Calculated properties

Calculations on a pair made of a silicon-site vacancy and a phosphorus atom occupying a silicon lattice site in 3C-SiC (F-43m, #216) (3C polytype, charge 0, spin 3/2, about Cs symmetry, nucleus: C with 1 P at 1.75 Å and 2 Si at 1.86 Å, 3.4 Å from the atom with the most spin) with DFT-HSE06 yield a ¹³C Fermi contact term a of 45.0 MHz, a dipolar ¹³C hyperfine coupling constant T (A∥ = a_iso + 2T) of 11.6 MHz, an integrated spin magnetization in the atom's Voronoi volume of 0.385 electrons, a s-orbital spin population in the atom's PAW sphere of 0.025 electrons and a Np↑ − Np↓ in the atom's PAW sphere of 0.200 electrons.